rMS-RPBEl gives a V_Zr⁰ center (site 2 of 5) in HfZr₁₂Al₃ (#123) (32 atoms/cell) a density of states within about 0.4 eV of the Fermi level of 1.065 states/eV per atom.

r2SCAN gives an Oᵢ⁰ center in Ni₅Ga₆ (#12) (33 atoms/cell) a density of states within about 0.4 eV of the Fermi level of 0.380 states/eV per atom.

r2SCAN+rVV10 gives an As_Ge center in BaPd₃Ge (#74) (sublattice concentration 1/6) a density of states within about 0.4 eV of the Fermi level of 0.390 states/eV per atom.

HSE06+D3(BJ) gives a V_Te⁰ center (site 1 of 3) in ZrTaSeTe₃ (#156) (24 atoms/cell) a density of states within about 0.4 eV of the Fermi level of 0.236 states/eV per atom.

r2SCAN+D3(BJ) gives a neutral Zr interstitial in HfZr2TaSe8 (C2/m) (24-atom cell) a density of states within about 0.4 eV of the Fermi level of 0.341 states/eV per atom.

rVV10 gives Nb₂Mn₃Pd (#194) a density of states within about 0.4 eV of the Fermi level of 1.002 states/eV per atom.

r2SCAN gives Si substituting for Ga in Mg2RhGa (P63/mmc) (1 in 8) a density of states within about 0.4 eV of the Fermi level of 0.478 states/eV per atom.

PBEsol gives a V_Ba⁰ center (site 1 of 2) in Ba₃TaSn₂O₉ (#123) (30 atoms/cell) a density of states within about 0.4 eV of the Fermi level of 0.005 states/eV per atom.

r2SCAN+D4 gives Cu₃Ag₃O₂ (#1) a density of states within about 0.4 eV of the Fermi level of 0.259 states/eV per atom.

BEEF-vdW gives a Li_Ga center in Y₂CuGa (#123) (sublattice concentration 1/8) a density of states within about 0.4 eV of the Fermi level of 0.797 states/eV per atom.

r2SCAN-L gives IrPt₃Ge₄ (#6) a density of states within about 0.4 eV of the Fermi level of 0.272 states/eV per atom.

r2SCAN gives Pd substituting for Pt (next to 3 Ni and 9 Pt) in Co3Pt3Ni (R3m) (16.7% Pd) a density of states within about 0.4 eV of the Fermi level of 0.988 states/eV per atom, a spin polarisation near the Fermi level of -64.81 %, a net spin moment of the cell of 15.29 μB and a largest spin moment on one atom of 2.133 μB.

HSEsol gives a Ga_B center in Pt₃B₂ (#167) (sublattice concentration 1/16) a density of states within about 0.4 eV of the Fermi level of 0.116 states/eV per atom.

r2SCAN predicts that Fe2Pd3Ni3 (Pmmm) has a density of states within about 0.4 eV of the Fermi level of 0.644 states/eV per atom, a spin polarisation near the Fermi level of -61.84 % and a largest spin moment on one atom of 3.425 μB.

r2SCAN predicts that a Hᵢ⁰ center in Ga₆NAs₄Sb (#8) (36 atoms/cell) has a density of states within about 0.4 eV of the Fermi level of 0.085 states/eV per atom.

r2SCAN predicts that CmO (#225) (remark: not the ground state; doubtful) has a density of states within about 0.4 eV of the Fermi level of 0.470 states/eV per atom and a spin polarisation near the Fermi level of -35.38 %.

r2SCAN+D3(BJ) gives Re substituting for Mo (site 2 of 2) in WTiMo2S8 (Pmm2) (1 in 4) a density of states within about 0.4 eV of the Fermi level of 0.213 states/eV per atom.

optB88-vdW predicts that a Lu_Y center in YCo₂Ga₂ (#139) (sublattice concentration 1/5) has a density of states within about 0.4 eV of the Fermi level of 0.692 states/eV per atom.

r2SCAN+rVV10 gives Zr₂Ni₂Ag (#127) a density of states within about 0.4 eV of the Fermi level of 0.709 states/eV per atom.

r2SCAN gives NbVMoAl (#40) a density of states within about 0.4 eV of the Fermi level of 1.062 states/eV per atom and an energy of mixing from V2MoAl and Nb2MoAl in the Ama2 structure of 38.92 meV/atom.

r2SCAN+D3(BJ)-ATM predicts that a Pt_Pd center in Ba₈Pd₃Cu (#166) (sublattice concentration 1/6) has a density of states within about 0.4 eV of the Fermi level of 0.762 states/eV per atom.

HSE06 predicts that an Ag_Al⁰ center (6-fold site) in Ca₃Ag₄Al₇ (#2) (28 atoms/cell) has a density of states within about 0.4 eV of the Fermi level of 0.290 states/eV per atom.

r2SCAN+D3(BJ) predicts that HfNb2Te6 (C2/m) has a density of states within about 0.4 eV of the Fermi level of 0.529 states/eV per atom.

rVV10 predicts that an O_F center (site 1 of 4) in Au₃F₈ (#14) (3.12% O substitution) has a density of states within about 0.4 eV of the Fermi level of 0.288 states/eV per atom.

r2SCAN gives a two-dimensional (2D) nanosheet of Ni₅AlSe₂ a density of states within about 0.4 eV of the Fermi level of 0.484 states/eV per atom.

MS1 predicts that YbZn₂As₂ (#164) (remark: doubtful) has a density of states within about 0.4 eV of the Fermi level of 0.013 states/eV per atom.

HSE06 gives an Ag_Pt center in NbPtSi (#62) (sublattice concentration 1/8) a density of states within about 0.4 eV of the Fermi level of 0.393 states/eV per atom.

r2SCAN predicts that an Ag_Ni center in Ni₂B (dinickel boride) (#140) (sublattice concentration 1/16) has a density of states within about 0.4 eV of the Fermi level of 0.583 states/eV per atom.

r2SCAN predicts that La4Ni3O8 (I4/mmm) has a density of states within about 0.4 eV of the Fermi level of 0.230 states/eV per atom.

r2SCAN+D3(BJ) gives a Br_Te center (site 2 of 5) in Pt₄S₃Te₅ (#156) (sublattice concentration 1/20) a density of states within about 0.4 eV of the Fermi level of 0.330 states/eV per atom.

r2SCAN+SOC gives a Sc_Sr⁰ center (site 1 of 2) in Sr₃ScTa₂O₉ (#164) (30 atoms/cell) a density of states within about 0.4 eV of the Fermi level of 0.327 states/eV per atom.

PBEsol predicts that a Bi_Ta center (site 1 of 3) in Hf₃Ta₄NbC₈ (#10) (sublattice concentration 1/8) has a density of states within about 0.4 eV of the Fermi level of 0.254 states/eV per atom.